| formula | space group | method | result |
|---|---|---|---|
| ScAsS | Pnma | r2SCAN+rVV10 | volume per atom 18.0 Å³ per atom |
| TiGe<sub>2</sub>O<sub>6</sub> | P-31m | the study of doping limits (r2SCAN, against HSE06's band edges) | p-type pinning energy relative to the VBM 1.33 eV; n-type Fermi-level pinning position below the conduction band edge 0.13 eV |